Calculated properties

| crystal | symmetry | system | functional | remark | result |
|---|---|---|---|---|---|
| Zn₂SrF₆ | P3̄1m | (112̄0) facet, 10.6 Å thick | DFT-r2SCAN | - | IP 7.95 eV |
| Ni₃Ca₂P₄ | P4̄m2 | point defect Co(Ni) (site 1 of 3), site fraction 1/12 | PET-OMat-S (machine-learned potential) | - | substitutional energy 0.13 eV |
| W₂VGeSi₅ | Fmm2 | (010) facet, 13.6 Å thick | DFT-PBEsol | - | specific surface energy 2.60 J/m2 |
| In₂CuAgSe₄ | I4̄2m | (100) facet, 11.8 Å thick | HLE16 | - | electron affinity 6.36 eV |
| AlCoLa₂O₆ | R3̄ | point defect Mg(Co), site fraction 1/4 | DFT-PBEsol | doubtful: the cells may be in different spin or electronic states, so their differences needn't come from the stated change | computed largest spacing between adjacent energy levels near the Fermi level 0.651 eV |
| CoSrNa₂O₄ | I4̄ | - | r2SCAN+rVV10 | doubtful: it includes the strain energy of another functional's geometry | formation enthalpy -1.87 eV/atom |
| MnNi4Si6 | I-42m | - | WC | doubtful: it includes the strain energy of another functional's geometry | formation enthalpy -0.26 eV/atom |
| PbGe₅Se₆ | P6̄2m | - | DFT-HSE06 | doubtful: the cell and its end members may not have kept one structure | mixing energy relative to PbSe and GeSe in the P63/mmc structure 12.71 meV per atom |
| ZrTiO4 | I-4m2 | - | rigid-ion Morse (force field) | - | volume per atom 12.9 Å³ per atom |
| Zn₃Pd₂Sr₂ | C2/m | (110) facet, 11.4 Å thick | DFT-r2SCAN | - | work function Φ 2.68 eV |
| AlIn₂PSb₂ | I4̄m2 | point defect Ge(Al), site fraction 1/5 | DFT-HSE06 | doubtful: it includes the strain energy of another functional's geometry | substitutional energy 1.60 eV |
| Pt₃NiCo₄W₄Ti₄ | Immm | - | MACE-MPA-0 (machine-learned potential) | - | formation enthalpy -0.27 eV/atom |
| ZrTiTe4 | P2/m | Ge substituting for Te (next to 1 Ti and 2 Zr), 1 in 16 | r2SCAN+D3(BJ) | - | substitutional energy 2.40 eV |
| Ag5Al2 | R-3m | (10-11) surface, 12.5 Å film | vdW-DF-C09 | - | work function Φ 4.27 eV |
| In₂Sc₂S | R3̄m | neutral point defect Oᵢ, supercell of 35 atoms | optPBE-vdW | - | DOS within ~0.4 eV of E_F 0.583 states/eV per atom |
| BiCaO₂Cl | P2₁/m | (110) facet, 10.2 Å thick | DFT-HSE06 | - | specific surface energy 0.43 J/m2 |
| Ni₂Pt | - | (001) slab, thickness ≈ 11 Å, Fe substituted for the outermost Ni | DFT-r2SCAN | doubtful | net magnetization 1.06 μB/atom |
| Ba3SiO5 | I4/mcm | Mn substituting for Si, 1 in 4 | optPBE-vdW | - | total spin magnetic moment of the cell 3.001 μ_B; max. atomic spin moment m_s 2.405 μ_B |
| TiZr₅Si₄ | P4/m | - | SG4 | - | formation enthalpy -0.99 eV/atom |
| CoCaS₂O₈ | C2/m | - | optB88-vdW | - | max. atomic spin moment m_s 2.621 μ_B |
| TiZr₅C₆ | P1̄ | point defect O(C) (next to 6 Zr), site fraction 1/18 | PBEsol+DMFT | - | largest local d moment surviving at long times in the paramagnet 0.043 μ_B; largest instantaneous d-shell moment m_inst 1.478 μ_B |
| Ni₇Ti₄Ge₆ | Im3̄m | point defect Co(Ni) (6-fold site), site fraction 1/14 | DFT-r2SCAN | - | substitutional energy 0.01 eV |
| GaPd₂Sr | P6₃/mmc | (101̄0) facet, 11.3 Å thick | HSEsol | - | work function Φ 3.35 eV |
| Cs2Li2TiO4 | P-1 | neutral Li vacancy (4-fold site), 36-atom cell | DFT-r2SCAN | - | average outward breathing displacement of the defect's nearest neighbours 0.203 Å; maximum host-atom displacement Δr_max 0.424 Å |
| α-ruthenium(III) iodide | R3̄ | isolated sheet, 2 layers thick | r2SCAN+rVV10 | - | ⟨d_NN⟩ 2.662 Å; vertical distance between the top and bottom atoms 9.149 Å; average layer spacing d_avg 6.104 Å |
| Sr2NF | Fd-3m | - | DFT-HSE06 | - | formation enthalpy -1.88 eV/atom |
| BiSnIn | P3m1 | (112̄0) facet, 5.1 Å thick | r2SCAN+SOC | - | DOS within ~0.2 eV of E_F 0.275 states/eV per atom |
| CuGdOSe | P4/nmm | (100) facet, 5.8 Å thick | DFT-HSE06 | - | computed VBM–CBM gap 1.28 eV |
| Ga₂V₂Nb | P4/mbm | neutral point defect v(Ga), relative to the pure elements, supercell of 30 atoms | SOGGA11 | doubtful: it includes the strain energy of another functional's geometry | energy of formation 2.17 eV |
| Al₄CoRh₅ | - | (110) slab, thickness ≈ 8 Å, Ni substituted for the outermost Al | DFT-PBEsol | - | work function Φ 5.14 eV |
| Al₄CuIr₃ | P4/mmm | - | DFT-PBEsol | - | DOS within ~0.4 eV of E_F 0.208 states/eV per atom |
| Nb3CN2 | P-62m | (10-10) surface, 4.4 Å film | N12 | doubtful: it includes the strain energy of another functional's geometry | specific surface energy 2.87 J/m2 |